Simulation summary

Within HSE06//r2SCAN+rVV10, Si(100)-(2×1), with one Cl on each dimer atom (remark: a thin slab's edges, which may be those of its other face) is found to have a valence band edge energy on the absolute vacuum scale of -6.48 eV and a conduction band edge energy on the absolute vacuum scale of -4.80 eV. The reaction AlMe2(OiPr) → AlMe(OiPr)* + Me* (AlMe2(OiPr) = isopropoxodimethylaluminium) at a full inhibitor layer of acetic acid (bound by AcOH → C2H3O2* + ½ H2; 7.6 per nm²), less one molecule per cell, on bare Ru(0001) slab (1.57 nm² cell) was studied in rev-vdW-DF2//r2SCAN+rVV10 (remark: not checked against measurements), where its reaction energy to the adsorbed products, relative to the separated reactants equals -1.46 eV.